Computed values

La8PdSn2 (C2/m) by PBEsol -> density of electronic states g(E) within roughly 0.4 eV on either side of the Fermi level 1.174 states/eV per atom, isotropic shear modulus μ (Hill approximation) 13.15 GPa, Young's modulus (Voigt–Reuss–Hill average) 35.95 GPa, Hill-averaged Poisson ratio 0.367, longitudinal wave velocity of the polycrystalline aggregate 2.940 km/s, isotropic aggregate VS 1.348 km/s
B1 indium mononitride, Pd-on-In substitution, 6.25% Pd substitution by PBEsol -> density of electronic states g(E) within roughly 0.4 eV on either side of the Fermi level 0.171 states/eV per atom
BaHfP2 (R-3m), neutral vacancy on the Ba sublattice, calculated in a cell of 28 atoms by PBEsol -> density of electronic states g(E) within roughly 0.4 eV on either side of the Fermi level 0.337 states/eV per atom
Pt3Sn4 (R-3m) by PBEsol -> density of electronic states g(E) within roughly 0.4 eV on either side of the Fermi level 0.328 states/eV per atom, isotropic shear modulus μ (Hill approximation) 39.09 GPa, Young's modulus (Voigt–Reuss–Hill average) 106.3 GPa, C11 172.1 GPa, C12 113.1 GPa, C13 84.44 GPa